Formula; System; Functional; Remark; Result
missing O atom with added Cl near the SiO₂/Si(001) interface (model 2); d_int = 0.8 Å (in Si, from interface #1); TASK; "one site in one model; a metastable level in HSE06; the passivant doesn't stay bonded at the defect; its rebonding leaves an atom further out short of a bond; its depth differs with its charge; the same calculation in HSE06 missed its lab check"; "(+1/0) charge transition level above the Si VBM 0.63 eV; (0/-1) charge transition level above the Si VBM 0.36 eV"
O interstitial near the interfaces of a HfO₂/SiO₂/Si(001) gate stack; 0.6 Å on the Si side of interface 1, the top Si(001) face under SiO₂, coordinated by 2 Si at charge 0 and by 2 Si at charge -2; HSE06; "one site in one model; one charge is only metastable; its rebonding leaves an atom further out short of a bond; the defect moves or rebonds away from this site; not converged with the cell's size; its depth differs with its charge; this method missed its lab check"; "(0/-2) charge transition level above the Si VBM 2.41 eV; EC − Et (0/-2, Si) -1.28 eV; thermodynamic transition level ε(0/-2) relative to the valence band maximum of amorphous SiO₂ 6.26 eV; (0/-2) charge transition level below the CBM of amorphous SiO₂ 1.21 eV; thermodynamic transition level ε(0/-2) relative to the valence band maximum of amorphous HfO₂ 5.60 eV; (0/-2) charge transition level below the CBM of amorphous HfO₂ -0.05 eV"